Simulation summary

According to r²SCAN+U+rVV10 shifted to the HSE06 gap, CsAgFe$_{2}$I$_{8}$ (P$\bar{3}$) has a long-wavelength index of refraction of 2.29, an ε$_{∞}$ of 5.22, a n at 589 nm of 3.10, a Δn(λ → ∞) of 0.032, a birefringence at a wavelength of 589 nm of 0.378 and a photon energy hν at the 1 per micron onset of direct absorption of 1.99 eV.
At the r²SCAN+rVV10 shifted to the HSE06 gap level, C$_{28}$H$_{30}$MnN$_{4}$O$_{8}$ (P$\bar{1}$) shows a long-wavelength index of refraction of 1.71, an ε$_{∞}$ of 2.92, a n at 589 nm of 1.74, a Δn(λ → ∞) of 0.310, a birefringence at a wavelength of 589 nm of 0.340 and a V-number of 28.
According to r²SCAN+rVV10 shifted to the HSE06 gap, C$_{30}$H$_{28}$N$_{2}$NiS$_{4}$ (P$\bar{1}$) has a long-wavelength index of refraction of 1.83, an ε$_{∞}$ of 3.35, a n at 589 nm of 1.88, a Δn(λ → ∞) of 0.302, a birefringence at a wavelength of 589 nm of 0.342 and a V-number of 23.
At the r²SCAN shifted to the HSE06 gap level, AcSiBO$_{5}$ (P3$_{1}$21) shows a long-wavelength index of refraction of 1.74, an ε$_{∞}$ of 3.02, a n at 589 nm of 1.75, a Δn(λ → ∞) of 0.015, a birefringence at a wavelength of 589 nm of 0.015 and a V-number of 76.
At the r²SCAN+rVV10 shifted to the HSE06 gap level, HgCr$_{2}$O$_{7}$ (P3$_{2}$) shows a long-wavelength index of refraction of 2.26, an ε$_{∞}$ of 5.11, a n at 589 nm of 2.39, a Δn(λ → ∞) of 0.040, a birefringence at a wavelength of 589 nm of 0.035 and a V-number of 13.
At the r²SCAN shifted to the HSE06 gap level, AgSO3 (P21/c) shows a long-wavelength index of refraction of 1.73, an ε$_{∞}$ of 2.99, a n at 589 nm of 1.75, a Δn(λ → ∞) of 0.005, a birefringence at a wavelength of 589 nm of 0.009 and a V-number of 45.
At the r²SCAN shifted to the HSE06 gap level, K$_{2}$MgSi$_{3}$O$_{8}$ (P1) shows a long-wavelength index of refraction of 1.53, an ε$_{∞}$ of 2.33, a n at 589 nm of 1.54, a Δn(λ → ∞) of 0.007, a birefringence at a wavelength of 589 nm of 0.007 and a V-number of 74. Experiment gives K2MgSi3O8 (hexagonal) a refractive index of 1.53 (at 589 nm, in the basal plane).
At the r²SCAN shifted to the HSE06 gap + spin-orbit coupling level, PbSnTe$_{2}$ (R3m) shows a long-wavelength index of refraction of 4.86, an ε$_{∞}$ of 23.7, a n at 589 nm of 4.78, a Δn(λ → ∞) of 0.338, a birefringence at a wavelength of 589 nm of 0.306 and a photon energy hν at the 1 per micron onset of direct absorption of 0.60 eV. Measurements on Pb0.50Sn0.50Te (alloy) find an electronic permittivity of 35.3 (4.5e+20 carriers per cm³, 77 K, p-type, infrared reflectivity).
According to r²SCAN+rVV10 shifted to the HSE06 gap, PbThF$_{6}$ (P2/c) has a long-wavelength index of refraction of 1.67, an ε$_{∞}$ of 2.79, a n at 589 nm of 1.69, a Δn(λ → ∞) of 0.024, a birefringence at a wavelength of 589 nm of 0.025 and a V-number of 56.
At the r²SCAN+rVV10 shifted to the HSE06 gap level, SrPdTe (I41md) shows a long-wavelength index of refraction of 3.19, an ε$_{∞}$ of 10.2, a n at 589 nm of 4.06, a Δn(λ → ∞) of 0.319, a birefringence at a wavelength of 589 nm of 0.755 and a photon energy hν at the 1 per micron onset of direct absorption of 1.30 eV.
At the r²SCAN shifted to the HSE06 gap level, BaWN3 (P2) shows a long-wavelength index of refraction of 2.61, an ε$_{∞}$ of 6.79, a n at 589 nm of 3.39, a Δn(λ → ∞) of 0.655, a birefringence at a wavelength of 589 nm of 2.029 and a photon energy hν at the 1 per micron onset of direct absorption of 2.11 eV.
At the r²SCAN+rVV10 shifted to the HSE06 gap level, KLiSnAs$_{2}$ (C2/m) shows a long-wavelength index of refraction of 2.97, an ε$_{∞}$ of 8.85, a n at 589 nm of 3.08, a Δn(λ → ∞) of 0.557, a birefringence at a wavelength of 589 nm of 0.301 and a photon energy hν at the 1 per micron onset of direct absorption of 0.67 eV.
According to r²SCAN+rVV10 shifted to the HSE06 gap, Na2SrBiH (P4/mmm) has a long-wavelength index of refraction of 2.84, an ε$_{∞}$ of 8.08, a n at 589 nm of 3.52, a Δn(λ → ∞) of 0.190, a birefringence at a wavelength of 589 nm of 0.040 and a photon energy hν at the 1 per micron onset of direct absorption of 1.76 eV.
According to r²SCAN+rVV10 shifted to the HSE06 gap, ErPm2Cs3Te6 (C2/m) has a long-wavelength index of refraction of 2.48, an ε$_{∞}$ of 6.14, a n at 589 nm of 2.79, a Δn(λ → ∞) of 0.123, a birefringence at a wavelength of 589 nm of 0.238 and a photon energy hν at the 1 per micron onset of direct absorption of 2.69 eV.
At the r²SCAN shifted to the HSE06 gap level, Yb2Ge2O7 (Fd-3m) shows a long-wavelength index of refraction of 1.88, an ε$_{∞}$ of 3.52, a n at 589 nm of 1.90, a V-number of 59, a photon energy hν at the 1 per micron onset of direct absorption of 4.81 eV and a theoretical blueshift of the absorption onset from the bandgap of 0.23 eV.
According to r²SCAN+rVV10 shifted to the HSE06 gap, C$_{15}$H$_{10}$Br$_{2}$N$_{2}$O$_{2}$ (P$\bar{1}$) has a long-wavelength index of refraction of 1.92, an ε$_{∞}$ of 3.68, a n at 589 nm of 2.05, a Δn(λ → ∞) of 0.675, a birefringence at a wavelength of 589 nm of 0.882 and a V-number of 6.8.
According to r²SCAN+U+rVV10 shifted to the HSE06 gap, KAgMnBr$_{4}$ (P2$_{1}$/m) has a long-wavelength index of refraction of 1.85, an ε$_{∞}$ of 3.43, a n at 589 nm of 1.89, a Δn(λ → ∞) of 0.042, a birefringence at a wavelength of 589 nm of 0.044 and a V-number of 28.
At the r²SCAN+rVV10 shifted to the HSE06 gap level, C$_{11}$H$_{14}$BrNO$_{3}$S (P$\bar{1}$) shows a long-wavelength index of refraction of 1.71, an ε$_{∞}$ of 2.92, a n at 589 nm of 1.74, a Δn(λ → ∞) of 0.208, a birefringence at a wavelength of 589 nm of 0.238 and a V-number of 31.
According to r²SCAN+rVV10 shifted to the HSE06 gap, Ba5Te4Se (Immm) has a long-wavelength index of refraction of 2.31, an ε$_{∞}$ of 5.33, a n at 589 nm of 2.51, a Δn(λ → ∞) of 0.003, a birefringence at a wavelength of 589 nm of 0.004 and a photon energy hν at the 1 per micron onset of direct absorption of 2.68 eV.
At the r²SCAN shifted to the HSE06 gap level, Sr$_{3}$MgH$_{8}$ (P6$_{3}$mc) shows a long-wavelength index of refraction of 1.98, an ε$_{∞}$ of 3.91, a n at 589 nm of 2.05, a Δn(λ → ∞) of 0.013, a birefringence at a wavelength of 589 nm of 0.016 and a V-number of 19.
At the r²SCAN shifted to the HSE06 gap level, RbNa$_{2}$PtF$_{8}$ (P2/m) shows a long-wavelength index of refraction of 1.50, an ε$_{∞}$ of 2.25, a n at 589 nm of 1.53, a Δn(λ → ∞) of 0.115, a birefringence at a wavelength of 589 nm of 0.133 and a photon energy hν at the 1 per micron onset of direct absorption of 2.55 eV.
According to r²SCAN shifted to the HSE06 gap, BaYAgS3 (Cmcm) has a long-wavelength index of refraction of 2.40, an ε$_{∞}$ of 5.75, a n at 589 nm of 2.53, a Δn(λ → ∞) of 0.056, a birefringence at a wavelength of 589 nm of 0.068 and a photon energy hν at the 1 per micron onset of direct absorption of 3.07 eV.
According to r²SCAN+rVV10 shifted to the HSE06 gap, KAuThSe$_{3}$ (Cmcm) has a long-wavelength index of refraction of 2.57, an ε$_{∞}$ of 6.61, a n at 589 nm of 2.80, a Δn(λ → ∞) of 0.199, a birefringence at a wavelength of 589 nm of 0.263 and a photon energy hν at the 1 per micron onset of direct absorption of 2.57 eV.
At the r²SCAN+rVV10 shifted to the HSE06 gap level, H2S·2HF (P1) shows a long-wavelength index of refraction of 1.46, an ε$_{∞}$ of 2.14, a n at 589 nm of 1.48, a Δn(λ → ∞) of 0.066, a birefringence at a wavelength of 589 nm of 0.069 and a V-number of 53.